First-principles data

compound & space group & method & remark & electron effective mass m* [m_e] \\
\hline
Mo$_{4}$Se$_{5}$STe$_{2}$ & #1 & HSE06+D3(BJ) & - & 0.46 \\
CdIn$_{2}$SiAs$_{2}$P$_{2}$ & #42 & PBEsol & - & 0.06 \\
CsRb$_{2}$Mg$_{3}$H$_{9}$ & #160 & r2SCAN & - & 0.40 \\
Mg$_{2}$Hg$_{3}$Te$_{5}$ & #119 & r2SCAN & - & 0.07 \\
Ga$_{2}$AlAs$_{3}$ & #36 & r2SCAN+D3(BJ) & - & 0.12 \\
Hf2TiS3Se3 & P3m1 & r2SCAN+D3(BJ) & - & 0.99 \\
Sr$_{2}$ThLi$_{2}$S$_{5}$ & #12 & r2SCAN+D4 & - & 0.61 \\
Sb6WO12 & R-3 & PBEsol & doubtful & 0.96 \\
MgZnSe2 & P3m1 & PBEsol+D3+SOC & - & 0.13 \\
AgMg2GaO4 & I-42m & HISS & - & 0.36 \\
GaAl$_{4}$BAs$_{6}$ & #8 & PBEsol+D3(BJ) & - & 0.13 \\
Ca3HfZr2N6 & C2/m & r2SCAN & doubtful & 0.30 \\
K$_{2}$PtF$_{4}$Cl$_{2}$ & #139 & r2SCAN-L & - & 0.73 \\
Al$_{3}$P$_{2}$As & #186 & PBEsol & - & 0.34 \\
CaZnAsF & #129 & LDA & - & 0.23 \\
AgKH2 & R3m & vdW-DF3-opt2 & - & 0.40 \\